Computed values

Calculations on an oxygen vacancy in theta-Al2O3 (charge +1, spin 1/2, on the O site with 3 Al at a mean 1.83 Å, about Cs symmetry, nucleus: Al with 3 O at 1.74 to 1.77 Å, with the most spin) with DFT-HSE06 (remark: this charge is never the stable one; the isotropic part lacks core polarization) yield a principal ²⁷Al hyperfine coupling of smallest magnitude of 420 MHz, a principal ²⁷Al hyperfine coupling of second-largest magnitude of 420 MHz and a largest-magnitude principal value of the ²⁷Al hyperfine tensor of 504 MHz. Calculations on a carbon-for-nitrogen substitution in AlN (charge +2, spin 1/2, about Cs symmetry, nucleus: Al with 4 N at 1.86 to 2.01 Å, 3.02 Å from the atom with the most spin, mean of 2 alike) with DFT-HSE06 (remark: this charge is never the stable one; the ground state is unsure; the isotropic part lacks core polarization) yield a principal ²⁷Al hyperfine coupling of smallest magnitude of 20.0 MHz, a principal ²⁷Al hyperfine coupling of second-largest magnitude of 20.7 MHz and a largest-magnitude principal value of the ²⁷Al hyperfine tensor of 29.9 MHz.